DFT results

crystal  symmetry  system  functional  remark  result
diamond cubic silicon  Fd3̄m  Sn–vacancy defect pair (Sn(Si)–V(Si)), charge -1, spin 1/2, about C2h symmetry, nucleus: Sn with 6 Si at 2.81 to 2.84 Å, part of the defect, 2.84 Å from the atom with the most spin  r²SCAN on HSE06 geometries  sensitive to the k-mesh  net unpaired spin inside the atomic Voronoi polyhedron -0.013 electrons
4H-SiC  P63mc  N on C's site next to interstitial H, 4H polytype, charge +1, spin 1/2, on the quasi-cubic site of C, about Cs symmetry, nucleus: Si with 4 C at 1.88 to 1.89 Å, 3.99 Å from the atom with the most spin  HSE06  this charge is never the stable one  net unpaired spin inside the atomic Voronoi polyhedron 0.013 electrons; l = 0 projected spin population in the atom's PAW sphere 0.003 electrons; spin-up minus spin-down p occupation in the atom's PAW sphere 0.007 electrons; integrated d spin density inside the atomic PAW sphere 0.001 electrons